Computed values

1. tetragonal YMgGa3 in I-4m2: r²SCAN spectral width of the indefinite-permittivity range 0.00 eV, mean imaginary part of the interband dielectric function from 800 to 2500 nm 36